DFT results

ωB97M-V//ωB97X-D3(BJ) gives the homogeneous gas-phase protolytic reaction between SiH(CH3)3 and HCl producing SiHCl(CH3)2 and CH4 (remark: this method missed its lab check on activation energies) an activation enthalpy at 298 K relative to the separated reactants on the singlet surface of 145.4 kJ/mol.
r2SCAN-D4//PBE0-D3(BJ) gives the gas-phase reaction Hf(MeCp)2Me(OMe) + H2O → Hf(MeCp)2Me(OH) + MeOH (remark: not checked against measurements; the barrier from the reactants' complex may be much higher) a single-step enthalpy of the transition state relative to separated reactants at 298 K of 15.4 kJ/mol.